DFT results

Calculations on the Ruddlesden-Popper form of Sr<sub>4</sub>Zr<sub>3</sub>O<sub>10</sub> ((001) film at -2% biaxial strain, space group P21/c, the ideal Ruddlesden-Popper cell's axes a ≤ b) with PBEsol on r²SCAN+rVV10 geometries (remark: not checked against measurements; the Ruddlesden-Popper cell can't hold tilts that may lower it) yield an average BEC of O along a of -2.75 e, an average Z*<sub>bb</sub>(O) of -2.75 e and an average c-axis Born charge of oxygen of -2.68 e.
With PBEsol on r²SCAN+rVV10 geometries, we obtain for a (001) superlattice of anatase TiO2 and GeO2 (5 and 1 cation planes in turn, stress-free, space group I-4m2, the ideal anatase cell's axes a ≤ b) (remark: not checked against measurements) an average BEC of O along a of -3.03 e, an average Z*<sub>bb</sub>(O) of -3.03 e and an average c-axis Born charge of oxygen of -2.67 e.
Calculations on a (101) superlattice of rutile TiO2 and SiO2 (3 and 1 cation planes in turn, stress-free, space group P21/c, the ideal rutile cell's axes) with PBEsol on r²SCAN+rVV10 geometries (remark: not checked against measurements) yield an average BEC of O along a of -2.71 e, an average Z*<sub>bb</sub>(O) of -2.79 e and an average c-axis Born charge of oxygen of -3.21 e.